Calculations on C12H10Br2N2Zn (P-1) with r2SCAN+rVV10 yield a bulk modulus B of 13 GPa.
With r2SCAN+rVV10, we obtain for Sn2SeS (R-3m) a real part of the dielectric constant at a wavelength of 633 nm of 19 and an imaginary dielectric function ε_2(633 nm) of 34.
Calculations on BaCd2Si3O9 (P-1) with r2SCAN yield a mean Bader basin volume V_Bader of Ba of 23.8 Å³, a mean Bader basin volume V_Bader of Cd of 14.6 Å³, a mean Bader basin volume V_Bader of Si of 2.8 Å³ and a mean Bader basin volume V_Bader of O of 14.9 Å³.
Calculations on ZnInGaTeS3 (P1) with r2SCAN+rVV10 yield a mean Bader basin volume V_Bader of Zn of 14.2 Å³, a mean Bader basin volume V_Bader of In of 20.0 Å³, a mean Bader basin volume V_Bader of Ga of 13.7 Å³, a mean Bader basin volume V_Bader of Te of 37.8 Å³ and a mean Bader basin volume V_Bader of S of 29.2 Å³.
With r2SCAN shifted to the HSE06 gap, we obtain for Al7S10 (R32) a n_o(589 nm) of 2.20 and a RI at 589 nm (along c) of 2.21.
With r2SCAN, we obtain for Y5Rh6Zn (Immm) an absorption cross section per unit volume of a small sphere in water from 400 to 700 nm of 21 μm²/μm³ and an absorption cross section per unit volume of a small sphere in water from 700 to 1350 nm of 5.8 μm²/μm³.
With r2SCAN, we obtain for CuSnAsS4 (Imma) an electron band mass of 0.36 m0.
Calculations on Mg6NiPt5 (Cmmm) with r2SCAN yield an absorption cross section per unit volume of a small sphere in water from 400 to 700 nm of 19 μm²/μm³ and an absorption cross section per unit volume of a small sphere in water from 700 to 1350 nm of 4.7 μm²/μm³.